Computed values

Task: estimate the PBEsol result for RuPN in No. 31.
Answer: energy of mixing from RuN2 and RuP2 in the Pnnm structure -24.48 meV/atom